First-principles data

formula	symmetry	functional	result
MgZr2Al3	R-3m	r2SCAN	quadrupole coupling size (Zr) 5.47 MHz; highest NQR line (Zr) 1.64 MHz; field gradient Vzz (Al) 0.80 ×10²¹ V/m²; field gradient's asymmetry (Al) 0.93; quadrupole coupling size (Al) 2.83 MHz; highest NQR line (Al) 0.757 MHz
CaPdAu₂	P4/mmm, no. 123	r2SCAN	quadrupole coupling size (Pd) 87.5 MHz; highest NQR line (Pd) 26.3 MHz
La₂Ir₄CuSi₃	P-4m2, no. 115	r2SCAN	quadrupole coupling size (Cu) 5.64 MHz; highest NQR line (Cu) 2.82 MHz
Au3Zn2Al2	C2/m	r2SCAN	quadrupole coupling size (Al) 4.26 MHz; highest NQR line (Al) 1.22 MHz
Ag₂HgSiSe₃S	Cm, no. 8	r2SCAN+rVV10	quadrupole coupling size (S) 16.3 MHz; highest NQR line (S) 8.32 MHz
CaNi₂Al₃	Cmcm, no. 63	r2SCAN	quadrupole coupling size (Ni) 10.6 MHz; highest NQR line (Ni) 5.63 MHz
KSrNpCl₆	P-31c, no. 163	r2SCAN+U	quadrupole coupling size (Sr) 20.8 MHz; highest NQR line (Sr) 3.46 MHz; field gradient Vzz (Cl) -3.02 ×10²¹ V/m²; field gradient's asymmetry (Cl) 0.73; quadrupole coupling size (Cl) 5.96 MHz; highest NQR line (Cl) 3.24 MHz
Sr6CuRu2O12	C2/m	r2SCAN+U	quadrupole coupling size (Ru) 7.59 MHz; highest NQR line (Ru) 2.03 MHz
CaMn₄Ge₆	I-42m, no. 121	r2SCAN	quadrupole coupling size (Mn) 42.0 MHz; highest NQR line (Mn) 11.7 MHz
Cs2BaCl4	Pbam	r2SCAN+rVV10	quadrupole coupling size (Ba) 49.4 MHz; highest NQR line (Ba) 24.9 MHz
Ti₂AlB₂	P4/mbm, no. 127	r2SCAN	quadrupole coupling size (Al) 0.823 MHz; highest NQR line (Al) 0.247 MHz; field gradient Vzz (B) 0.41 ×10²¹ V/m²; field gradient's asymmetry (B) 0.68; quadrupole coupling size (B) 0.402 MHz; highest NQR line (B) 0.216 MHz
Sc₃NS₂	P-3m1, no. 164	r2SCAN	quadrupole coupling size (S) 3.29 MHz; highest NQR line (S) 1.65 MHz
Ba₂La₂Se₅	Cmce, no. 64	r2SCAN+rVV10	quadrupole coupling size (La) 7.81 MHz; highest NQR line (La) 1.63 MHz
Sr₂MgPd₄As₃	P-4m2, no. 115	r2SCAN	quadrupole coupling size (Mg) 2.10 MHz; highest NQR line (Mg) 0.631 MHz
Rb3InOS2	C2/m	r2SCAN+rVV10	quadrupole coupling size (O) 3.28 MHz; highest NQR line (O) 0.868 MHz; field gradient Vzz (S) 10.5 ×10²¹ V/m²; field gradient's asymmetry (S) 0.23; quadrupole coupling size (S) 17.7 MHz; highest NQR line (S) 8.90 MHz
Y₆C₂Se₂S	C2/m, no. 12	r2SCAN	quadrupole coupling size (S) 1.15 MHz; highest NQR line (S) 0.662 MHz
Cs2CaCl3F	Immm	r2SCAN+rVV10	quadrupole coupling size (Ca) 4.71 MHz; highest NQR line (Ca) 1.01 MHz; field gradient Vzz (F) 1.33 ×10²¹ V/m²; field gradient's asymmetry (F) 0.32
CsNa3Li12Ge4O16	I4/m	r2SCAN	quadrupole coupling size (Ge) 16.8 MHz; highest NQR line (Ge) 2.80 MHz
LiEu₄(CN₂)₃I₃	P6₃/mmc, no. 194	r2SCAN	quadrupole coupling size (I) 19.2 MHz; highest NQR line (I) 5.70 MHz
Zr₂Cu₄As₅	I4/mmm, no. 139	r2SCAN	quadrupole coupling size (Cu) 5.84 MHz; highest NQR line (Cu) 2.95 MHz
CaCuScSe₃	Cmcm, no. 63	r2SCAN	quadrupole coupling size (Cu) 5.24 MHz; highest NQR line (Cu) 2.63 MHz; field gradient Vzz (Sc) 1.00 ×10²¹ V/m²; field gradient's asymmetry (Sc) 0.07; quadrupole coupling size (Sc) 5.33 MHz; highest NQR line (Sc) 1.14 MHz
double perovskite Sr₂ScReO₆	-	r2SCAN	quadrupole coupling size (Sc) 9.54 MHz; highest NQR line (Sc) 2.01 MHz; field gradient Vzz (Re) -15.3 ×10²¹ V/m²; field gradient's asymmetry (Re) 0.07; quadrupole coupling size (Re) 716 MHz; highest NQR line (Re) 215 MHz
CaScTaIr₂	I-4m2, no. 119	r2SCAN	quadrupole coupling size (Sc) 20.7 MHz; highest NQR line (Sc) 4.44 MHz; field gradient Vzz (Ta) 13.8 ×10²¹ V/m²; field gradient's asymmetry (Ta) 0.00; quadrupole coupling size (Ta) 1055 MHz; highest NQR line (Ta) 226 MHz
Mn₂Pd₈Zn	C2/m, no. 12	r2SCAN	quadrupole coupling size (Zn) 2.93 MHz; highest NQR line (Zn) 0.830 MHz